{"formula": "palladium chromium telluride (PdCrTe2)", "sg": "P-3m1", "xc": "DFT-r2SCAN", "calculated E_gap [eV]": 0.00}